compound & case & theory & remark & Ru 3d5/2 core-level binding energy relative to E$_F$ (calibrated against one experimental peak) [eV] & Ru 3d5/2 BE shift from the substrate signal [eV] \\
\hline
Ru(0001) (clean surface) & surface Ru atom (bonded to 9 Ru, and to W of the adsorbate; 0.1 Å below the adsorbate-free surface's top heavy atom) beside intact adsorbed W(NtBu)2(NMe2)2, at a coverage of 0.63/nm² & PBEsol ΔSCF on r²SCAN+rVV10 geometries & its lab check passed, but had no case like this; partly dissociated, with a bond stretched by over 18%; at best metastable, as a reacted form is lower & 279.75 & -0.24 \\